Calculated properties

Within PBEsol on HSE06 geometries, N on As's site next to interstitial H in zinc-blende GaAs [F-43m] (charge 0, spin 1/2, about C3v symmetry, nucleus: As with 4 Ga at 2.45 to 2.48 Å, 8.4 Å from the atom with the most spin, mean of 6 alike) (remark: the isotropic part lacks core polarization; in a test radical the isotropic part was over 25% off the all-electron value) is found to have an isotropic ⁷⁵As hyperfine coupling a of 8.31 MHz and an axial ⁷⁵As hyperfine coupling b (A∥ = a + 2b) of 0.45 MHz. A Zn–As defect pair (Zn_Ga–As_N) in wurtzite gallium nitride (charge 0, spin 1/2, about Cs symmetry, nucleus: As with 3 Ga at 2.28 to 2.29 Å and 1 Zn at 2.37 Å, part of the defect and with the most spin) was studied in DFT-HSE06 (remark: the isotropic part lacks core polarization; in a test radical the isotropic part was over 25% off the all-electron value), where its isotropic ⁷⁵As hyperfine coupling a equals 89.0 MHz and its axial ⁷⁵As hyperfine coupling b (A∥ = a + 2b) equals 195 MHz.